First-principles data

## Ru2GeSi (P21), +1.6% uniaxial strain along [010]
DFT (PBE) results
E_strain: 1.533 meV per atom
longitudinal stress in uniaxial tension (+) or compression (−): 2.329 GPa

## β-TiLi2O3 (C2/c), biaxially strained by -1% in the (100) plane
DFT (PBE) results
E_strain: 1.404 meV per atom
⟨σ∥⟩ (tension positive): -2.153 GPa

## SiS2-type BeBr2, uniaxial [001] strain of -1.5%
PET-MAD-S 1.6+D3(BJ) (machine-learned potential) results
E_strain: 1.065 meV per atom
longitudinal stress in uniaxial tension (+) or compression (−): -0.821 GPa

## ReO3-type AlF3, biaxially strained by -1% in the (001) plane
DFT (PBEsol) results
E_strain: 2.899 meV per atom
⟨σ∥⟩ (tension positive): -3.638 GPa

## GaSb-I, uniaxial [111] strain of +3%
TPSS results
E_strain: 6.772 meV per atom
longitudinal stress in uniaxial tension (+) or compression (−): 2.573 GPa

## tetragonal Hf2Ti3C2N3 (I4/mmm), biaxially strained by +1.6% in the (001) plane
PET-OMat-S (machine-learned potential) results
E_strain: 9.228 meV per atom
⟨σ∥⟩ (tension positive): 8.167 GPa

## perovskite CdCsF3, biaxially strained by +1% in the (001) plane
PET-OMat-S (machine-learned potential) results
E_strain: 1.158 meV per atom
⟨σ∥⟩ (tension positive): 0.957 GPa

## Sn3Se5S, isolated sheet, isotropic in-plane strain of -1%
PET-OMAD-S (machine-learned potential) results
E_strain: 2.048 meV per atom
mean in-plane stress (σxx + σyy)/2 (negative in compression): -0.812 N/m

## monoclinic Ge2ZrTiO8 (P2), biaxially strained by +0.75% in the (001) plane
rigid-ion Morse (force field) results
E_strain: 1.388 meV per atom
⟨σ∥⟩ (tension positive): 2.559 GPa

## monoclinic TaLaBa2O6 (C2/m), biaxially strained by +2% in the (001) plane
DFT (PBEsol) results
E_strain: 6.635 meV per atom
⟨σ∥⟩ (tension positive): 3.381 GPa

## pyrochlore Hf2Y2O7, uniaxial [001] strain of +2%
DFT (r2SCAN) results
E_strain: 4.442 meV per atom
longitudinal stress in uniaxial tension (+) or compression (−): 5.648 GPa

## LaMn2Ge2 (I4/mmm), +3.38% shear strain between [001] and [100]
PET-OMat-S (machine-learned potential) results
E_strain: 4.831 meV per atom
σ_shear: 2.488 GPa

## Lu2CdS4 (Fd-3m), -1.6% biaxial strain in the (001) plane
MACE-MPA-0 (machine-learned potential) results
E_strain: 2.844 meV per atom
⟨σ∥⟩ (tension positive): -1.141 GPa

## AuScO2 (P63/mmc), +3% biaxial strain in the (0001) plane
PET-OMat-S (machine-learned potential) results
E_strain: 14.22 meV per atom
⟨σ∥⟩ (tension positive): 5.166 GPa

## tetragonal Bi2O2Se (I4/mmm), -2.4% strain along the [001] axis, no transverse cell relaxation
PBE+D3(BJ) results
E_strain: 4.749 meV per atom
longitudinal stress in uniaxial tension (+) or compression (−): -3.218 GPa

## Li2TaNbO6 (R3), -3% uniaxial strain along [0001]
optB88-vdW results
E_strain: 6.173 meV per atom
longitudinal stress in uniaxial tension (+) or compression (−): -6.071 GPa

## anatase TiO2, sheared by +1.5% between the [100] and [001] axes
GFN1-xTB (tight binding) results
E_strain: 0.270 meV per atom
σ_shear: 0.603 GPa

## cubic PtNa2H6 (Fm-3m), biaxially strained by +2% in the (001) plane
DFT (PBEsol) results
E_strain: 1.042 meV per atom
⟨σ∥⟩ (tension positive): 0.944 GPa

## SnBr4 (P21/c), +0.75% shear strain between [010] and [001]
r2SCAN+D3(BJ) results
E_strain: 0.030 meV per atom
σ_shear: 0.036 GPa

## hexagonal Be (P63/mmc), +1.6% (0001) biaxial strain, out-of-plane dimension fixed
DFT (PBEsol) results
remark: doubtful
E_strain: 4.185 meV per atom

## ZrTiO4 (I-4m2), +1% uniaxial strain along [110], other dimensions held
DFT (PBEsol) results
E_strain: 0.898 meV per atom
longitudinal stress in uniaxial tension (+) or compression (−): 2.693 GPa

## tetragonal Ti2HfSr3O9 (P4/mmm), biaxially strained by -0.5% in the (100) plane
DFT (PBEsol) results
E_strain: 0.910 meV per atom
⟨σ∥⟩ (tension positive): -2.074 GPa

## SnSiO4 (Pc), +2% biaxial strain in the (001) plane, other dimensions held
DFT (r2SCAN) results
E_strain: 2.190 meV per atom
⟨σ∥⟩ (tension positive): 1.575 GPa

## Ti2GaAl (Cmmm), +0.75% uniaxial strain along [010]
PET-OMat-S (machine-learned potential) results
E_strain: 0.323 meV per atom
longitudinal stress in uniaxial tension (+) or compression (−): 0.889 GPa

## PbO, isolated sheet, isotropic in-plane strain of +1%
DFT (PBE) results
E_strain: 1.310 meV per atom
mean in-plane stress (σxx + σyy)/2 (negative in compression): 0.495 N/m

## monoclinic ordered In0.5Al0.5N (Cm), +1.6% (001) biaxial strain, out-of-plane dimension fixed
DFT (PBEsol) results
E_strain: 7.366 meV per atom
⟨σ∥⟩ (tension positive): 5.562 GPa

## trigonal AlGa2PAs2 (P3m1), uniaxial [0001] strain of -2.4%
PW91 results
E_strain: 5.462 meV per atom
longitudinal stress in uniaxial tension (+) or compression (−): -3.207 GPa

## rhombohedral ordered Mg0.5Zn0.5O (R-3m), biaxially strained by -3% in the (0001) plane
DFT (PBEsol) results
E_strain: 20.95 meV per atom
⟨σ∥⟩ (tension positive): -12.04 GPa

## trirutile TiLi2F6, biaxially strained by -1.5% in the (001) plane
DFT (PBEsol) results
E_strain: 1.870 meV per atom
⟨σ∥⟩ (tension positive): -1.888 GPa

## tetragonal ScAgSe2 (I41/amd), uniaxial [110] strain of -1%
DFT (PBE) results
E_strain: 0.383 meV per atom
longitudinal stress in uniaxial tension (+) or compression (−): -0.542 GPa

## rhombohedral ordered Cd0.5Zn0.5Te (R3m), biaxially strained by -4.5% in the (0001) plane
DFT (PBEsol) results
remark: doubtful
E_strain: 35.25 meV per atom

## tetragonal BaLi4N2 (I41/amd), biaxially strained by -0.5% in the (110) plane
PET-OMat-S (machine-learned potential) results
E_strain: 0.235 meV per atom
⟨σ∥⟩ (tension positive): -0.476 GPa